We ran PW91 on Sn2 V1 in P6422 (+1.2% strain applied along the [0001] axis) and found that its electronic DOS in a window of about ±0.2 eV centered on the Fermi energy is 0.699 states/eV per atom, its spin polarisation near the Fermi level is 29.72 % and its maximum site-projected spin moment is 0.612 μ_B.
When Cu1 Fe1 In1 Mo1 in P4mm is calculated with WC, the electronic DOS in a window of about ±0.2 eV centered on the Fermi energy is 0.800 states/eV per atom, the mean magnitude of the group velocity on the Fermi surface is 2.946 10⁵ m/s, the spin polarisation near the Fermi level is -10.63 % and the maximum site-projected spin moment is 2.170 μ_B.
We ran DFT-LDA on Cu4 Ni3 in I4/mmm and found that its electronic DOS in a window of about ±0.2 eV centered on the Fermi energy is 0.897 states/eV per atom, its spin polarisation near the Fermi level is -39.74 % and its maximum site-projected spin moment is 0.395 μ_B.
When beta-NiAs2 (+1.6% (001) biaxial strain, out-of-plane dimension fixed) is calculated with r2SCAN meta-GGA, the electronic DOS in a window of about ±0.2 eV centered on the Fermi energy is 0.376 states/eV per atom, the strain energy Es is 6.945 meV per atom and the avg. in-plane stress (+ = tension) is 4.296 GPa.